Computed values

formula & case & method & remark & result \\
\hline
hexagonal germanium(IV) oxide & Cd_{Ge} defect, under the most favourable growth conditions for the dopant, Δμ_Cd = -1.98 eV and Δμ_Ge = -3.08 eV relative to the elemental phases & r²SCAN with HSE06 band edges & not converged with the cell's size; an unsure finite-size correction; not checked against measurements & formation energy E_f of the defect with charge +4 for a Fermi level at the top of the valence band -0.37 eV \\
Mo substituting for Ru at the RuAl(110)/Ta-terminated WC-type TaN(0001) coincidence interface & on the most open Ru position, 1 solute per 1.51 nm², 6:10 surface-cell ratio, 24.7° in-plane rotation, TaN under 1.6% and -0.5% strain & DFT (r2SCAN) & not checked against measurements; an idealized interface, with no sites tried inside the TaN & E_seg vs. substitutional solute in bulk RuAl (E_seg < 0: segregation favored) 0.13 eV \\